Simulation summary

[GGA-PBE] Fe3Sn (Fm-3m): crystal density = 8.718 g/cc, average nearest-neighbor distance ⟨dNN⟩ = 2.606 Å, a-axis length = 6.019 Å, mean Sn-site bond distance (CN = 8) = 2.606 Å
[r²SCAN] PbSrIr2O6 (P-6m2): crystal density = 9.408 g/cc, average nearest-neighbor distance ⟨dNN⟩ = 2.179 Å, a-axis length = 5.554 Å, c = 5.122 Å, mean Ir-site bond distance (CN = 6) = 2.030 Å
[GGA-PBE] In2SbAs (P-4m2): crystal density = 5.364 g/cc, average nearest-neighbor distance ⟨dNN⟩ = 2.749 Å, a-axis length = 4.539 Å, c = 6.404 Å, mean Sb-site bond distance (CN = 4) = 2.839 Å
[GGA-PBE] Cs2MoCl3Br3 (R3m): crystal density = 3.684 g/cc, average nearest-neighbor distance ⟨dNN⟩ = 2.772 Å, a-axis length = 7.682 Å, c = 18.73 Å, mean Cs-site bond distance (CN = 12) = 3.843 Å
[GGA-PBE] MoNi2 (I4/mmm): crystal density = 9.468 g/cc, average nearest-neighbor distance ⟨dNN⟩ = 2.526 Å, a-axis length = 3.092 Å, c = 7.829 Å, mean Mo-site bond distance (CN = 10) = 2.567 Å
[GGA-PBEsol] HfSiO4 (hafnium orthosilicate) (Cmc2_1): crystal density = 3.252 g/cc, average nearest-neighbor distance ⟨dNN⟩ = 1.676 Å, a-axis length = 5.807 Å, cell parameter along the b axis = 10.06 Å, c = 9.459 Å, mean Hf-site bond distance (CN = 4) = 1.928 Å; vs measured: HfSiO4 (tetragonal, I41/amd): density 7 g/cm³ (298 K)
[GGA-PBE] SnGe4S5 (I4/mmm): crystal density = 4.404 g/cc, average nearest-neighbor distance ⟨dNN⟩ = 2.571 Å, a-axis length = 3.912 Å, c = 28.06 Å, mean S-site bond distance (CN = 6) = 2.780 Å
[r²SCAN] BaCaTi2O6 (Cm): crystal density = 5.004 g/cc, average nearest-neighbor distance ⟨dNN⟩ = 2.038 Å, a-axis length = 5.617 Å, cell parameter along the b axis = 5.578 Å, c = 7.819 Å, ∠(a, c) of the conventional cell = 90.01 °
[GGA-PBEsol] L12-ordered Fe3Au: crystal density = 11.92 g/cc, average nearest-neighbor distance ⟨dNN⟩ = 2.618 Å, a-axis length = 3.703 Å, mean Au-site bond distance (CN = 12) = 2.618 Å
[rVV10] ReMoS2Te2 (P3m1): crystal density = 7.587 g/cc, average nearest-neighbor distance ⟨dNN⟩ = 2.550 Å, a-axis length = 3.385 Å, c = 13.26 Å, mean Re-site bond distance (CN = 6) = 2.610 Å
[GGA-PBEsol] FeZnO2 (P-6m2) (remark: not the ground state): crystal density = 5.583 g/cc, average nearest-neighbor distance ⟨dNN⟩ = 1.981 Å, a-axis length = 3.430 Å, c = 4.472 Å, mean Fe-site bond distance (CN = 5) = 2.083 Å
[GGA-PBEsol] In2AlAs3 (Imm2): crystal density = 5.082 g/cc, average nearest-neighbor distance ⟨dNN⟩ = 2.514 Å, a-axis length = 4.205 Å, cell parameter along the b axis = 12.60 Å, c = 5.938 Å, mean As-site bond distance (CN = 4) = 2.575 Å
[GGA-PBE] In6As2PSb3 (P31m): crystal density = 5.272 g/cc, average nearest-neighbor distance ⟨dNN⟩ = 2.693 Å, a-axis length = 7.787 Å, c = 7.407 Å, mean In-site bond distance (CN = 4) = 2.764 Å
[GGA-PBEsol] KBr (potassium bromide) (F-43m): crystal density = 2.046 g/cc, average nearest-neighbor distance ⟨dNN⟩ = 3.154 Å, a-axis length = 7.284 Å, minimum nearest-neighbour distance for K = 3.154 Å; vs measured: KBr (rocksalt, Fm-3m): density 2.75 g/cm³
[GGA-PBEsol] Pd (Fm-3m): crystal density = 12.16 g/cc, average nearest-neighbor distance ⟨dNN⟩ = 2.739 Å, a-axis length = 3.874 Å, mean Pd-site bond distance (CN = 12) = 2.739 Å; vs measured: density 12.02 g/cm³ (at STP), a = 3.89 Å (fcc, 298 K)
[GGA-PBE] Na2BaSnO4 (P-6m2): crystal density = 4.204 g/cc, average nearest-neighbor distance ⟨dNN⟩ = 2.197 Å, a-axis length = 4.184 Å, c = 9.534 Å, mean Ba-site bond distance (CN = 3) = 2.416 Å
[GGA-PBEsol] In2AlGaS6 (R3): crystal density = 4.376 g/cc, average nearest-neighbor distance ⟨dNN⟩ = 2.444 Å, a-axis length = 6.340 Å, c = 16.97 Å, average S-site bond length (first coordination sphere) = 2.480 Å
[GGA-PBE] Ge3HfTi2O9 (P4mm): crystal density = 5.218 g/cc, average nearest-neighbor distance ⟨dNN⟩ = 1.960 Å, a-axis length = 3.819 Å, mean Ge-site bond distance (CN = 4) = 2.238 Å
[GGA-PBEsol] Sr2TiMnO6 (P4/mmm) (remark: not the ground state): crystal density = 5.478 g/cc, average nearest-neighbor distance ⟨dNN⟩ = 2.058 Å, a-axis length = 3.852 Å, c = 7.642 Å, mean Sr-site bond distance (CN = 12) = 2.716 Å
[GGA-PBE] PbSi3C (C2/m): crystal density = 5.303 g/cc, average nearest-neighbor distance ⟨dNN⟩ = 2.112 Å, a-axis length = 11.19 Å, cell parameter along the b axis = 3.120 Å, c = 12.15 Å, ∠(a, c) of the conventional cell = 116.3 °
[GGA-PBE] Zr2Cd (I4/mmm): crystal density = 7.270 g/cc, average nearest-neighbor distance ⟨dNN⟩ = 3.088 Å, a-axis length = 3.088 Å, c = 14.13 Å, mean Zr-site bond distance (CN = 12) = 3.160 Å
[PBE+D3(BJ)] TaSe2 (tantalum diselenide) (R-3m): crystal density = 8.735 g/cc, average nearest-neighbor distance ⟨dNN⟩ = 2.596 Å, a-axis length = 3.431 Å, c = 18.95 Å, minimum nearest-neighbour distance for Ta = 2.596 Å; vs measured: density 8.593 g/cm³ (CdCl2 type, powder, X-ray density), a = 3.428, c = 19.1 Å (3R, phase reported at Ta excess x 0.03-0.25)
[GGA-PBE] AlC6 (P6/mmm): crystal density = 1.621 g/cc, average nearest-neighbor distance ⟨dNN⟩ = 1.722 Å, a-axis length = 4.268 Å, c = 6.431 Å, mean Al-site bond distance (CN = 30) = 3.977 Å
[GGA-PBE] InYAl2N4 (P3m1): crystal density = 4.710 g/cc, average nearest-neighbor distance ⟨dNN⟩ = 1.981 Å, a-axis length = 3.395 Å, c = 11.08 Å, mean Y-site bond distance (CN = 4) = 2.198 Å
[GGA-PBE] Ga2Al2Sb3As (R3m): crystal density = 4.608 g/cc, average nearest-neighbor distance ⟨dNN⟩ = 2.613 Å, a-axis length = 4.328 Å, c = 42.23 Å, mean Sb-site bond distance (CN = 4) = 2.672 Å
[GGA-PBEsol] TaIrCoNi (Pmmm): crystal density = 15.89 g/cc, average nearest-neighbor distance ⟨dNN⟩ = 2.603 Å, a-axis length = 3.671 Å, cell parameter along the b axis = 3.692 Å, c = 3.784 Å, mean Ta-site bond distance (CN = 12) = 2.627 Å
[r²SCAN] cubic CaTiO3 (Pm-3m): crystal density = 3.930 g/cc, average nearest-neighbor distance ⟨dNN⟩ = 2.089 Å, a-axis length = 3.858 Å, mean Ca-site bond distance (CN = 12) = 2.728 Å; vs measured: a = 3.81 Å (E2_1 (perovskite type), listed as cubic, diffraction); CaTiO3 (Pnma): density 4.1 g/cm³ (293 K)
[GGA-PBEsol] ZrHfGe2Si2 (C2): crystal density = 7.810 g/cc, average nearest-neighbor distance ⟨dNN⟩ = 2.670 Å, a-axis length = 5.111 Å, cell parameter along the b axis = 8.712 Å, c = 5.174 Å, ∠(a, c) of the conventional cell = 119.6 °
[GGA-PBE] InAg7O4 (C2/m): crystal density = 6.706 g/cc, average nearest-neighbor distance ⟨dNN⟩ = 2.110 Å, a-axis length = 7.188 Å, cell parameter along the b axis = 6.703 Å, c = 9.711 Å, ∠(a, c) of the conventional cell = 98.68 °
[GGA-PBEsol] CoNi3W8 (Pm-3m): crystal density = 15.15 g/cc, average nearest-neighbor distance ⟨dNN⟩ = 2.469 Å, a-axis length = 5.717 Å, mean W-site bond distance (CN = 4) = 2.476 Å
[rVV10] BaSnSe2Te (R3m): crystal density = 5.552 g/cc, average nearest-neighbor distance ⟨dNN⟩ = 3.169 Å, a-axis length = 4.805 Å, c = 24.30 Å, mean Ba-site bond distance (CN = 3) = 3.269 Å
[GGA-PBE] Ge4S7Se (R3m): crystal density = 3.991 g/cc, average nearest-neighbor distance ⟨dNN⟩ = 2.445 Å, a-axis length = 7.076 Å, c = 17.09 Å, mean Ge-site bond distance (CN = 6) = 2.458 Å